Calculated properties

the coincidence interface of Rh(111) with Ta-terminated WC-type TaN(0001), matched at 16:13 surface cells, rotated by 13.9°, TaN strained by 1.5% and 1.5% / r²SCAN+rVV10 (remark: not checked against measurements; an idealized interface) / W<sub>sep</sub>, cleavage plane in Rh behind its interfacial layer 4.27 J/m²
SrHfO<sub>3</sub> perovskite (1 Hf_Sr + 1 Sr vacancy per 8 f.u.), lowest arrangement found, stress-free, space group Pmm2, pseudocubic axes a ≤ b ≤ c / r²SCAN+rVV10 (remark: not checked against measurements; includes local shifts around the defects) / average Hf polar off-centering along a 0.000 angstrom / average b-axis polar displacement of hafnium atoms 0.000 angstrom / c component of the average Hf polar displacement 0.098 angstrom / ionic polarization P<sub>ion</sub> (nominal charges) 11.7 μC/cm2
wurtzite Al0.75Sc0.25N with Ca on 12.5% of the cation sites and compensating vacancies on 4.17% of the N sites, stress-free, one quasi-random Al30Sc12Ca6N46 cell / r²SCAN+rVV10 / mean Bader charge on Al atoms 2.48 e / mean Bader charge on Ca atoms 1.42 e / mean Bader charge on Sc atoms 1.88 e / mean Bader charge on N atoms -2.29 e
gaseous Ir(MeCp)(C2H4), name: (ethylene)(methylcyclopentadienyl)iridium / ωB97M-V without VV10//ωB97X-D3(BJ) / dipole moment 1.85 D